First-principles data

1. sodium lithium beryllium arsenide NaLiBe2As2 (P-3m1, trigonal): PET-OMAD-S+D3(BJ) (machine-learned potential) frequency of the lowest Γ-point optical mode (negative values denote imaginary frequencies) 81.11 cm-1
2. BaReF6 (R-3m): SevenNet-0 (machine-learned potential) frequency of the lowest Γ-point optical mode (negative values denote imaginary frequencies) -47.92 cm-1
3. CaCuBi (F-43m): PET-MAD-S 1.6 (machine-learned potential) frequency of the lowest Γ-point optical mode (negative values denote imaginary frequencies) 120.6 cm-1
4. manganese tin sulfide MnSnS4 (P2/m, monoclinic): rVV10 frequency of the lowest Γ-point optical mode (negative values denote imaginary frequencies) 94.51 cm-1
5. V4Pd5 intermetallic (I4/mmm, tetragonal): GGA-PBEsol frequency of the lowest Γ-point optical mode (negative values denote imaginary frequencies) 93.38 cm-1
6. ordered In0.5Al0.5S (C2/m, monoclinic): GGA-PBEsol frequency of the lowest Γ-point optical mode (negative values denote imaginary frequencies) 44.79 cm-1
7. Mo2PtPd6 intermetallic (C2/m, monoclinic): PET-OMat-S (machine-learned potential) frequency of the lowest Γ-point optical mode (negative values denote imaginary frequencies) 90.12 cm-1
8. CaMgPt2Al intermetallic (I-4m2, tetragonal): PET-OMat-S (machine-learned potential) frequency of the lowest Γ-point optical mode (negative values denote imaginary frequencies) 90.71 cm-1